Compound & Symmetry & Method & HSE06+SOC band gap [eV] & Signed inversion gap at the HSE06 level (positive if normal, negative if inverted) [eV] & HSE06 topological band gap [eV] \\
\hline
SnPo & P63/mmc & HSE06 with spin-orbit coupling & 0.00 & -1.60 & 0.00 \\
aleksite (PbBi$_{2}$Te$_{2}$S$_{2}$) & R$\bar{3}$m, #166 & HSE06 with spin-orbit coupling & 0.35 & -0.35 & 0.35 \\
monoclinic Hg$_{2}$PoTe & P2/m, #10 & HSE06 with spin-orbit coupling & 0.04 & 0.29 & 0.00 \\
trigonal Pb$_{2}$Bi$_{2}$Te$_{3}$Se$_{2}$ & P$\bar{3}$m1, #164 & HSE06 with spin-orbit coupling & 0.34 & -0.42 & 0.34 \\
cubic Pb$_{3}$ZnO$_{4}$ & I$\bar{4}$3m, #217 & HSE06 with spin-orbit coupling & 0.00 & -0.05 & 0.00 \\
rhombohedral bismuth telluride (Bi$_{2}$Te$_{3}$) & R$\bar{3}$m, #166 & HSE06 with spin-orbit coupling & 0.26 & -0.50 & 0.26 \\
orthorhombic mercury polonide (HgPo) & Pnnm, #58 & HSE06 with spin-orbit coupling & 0.00 & -0.16 & 0.00 \\
orthorhombic SrPb$_{2}$ & Pnma, #62 & HSE06 with spin-orbit coupling & 0.15 & 0.57 & 0.00 \\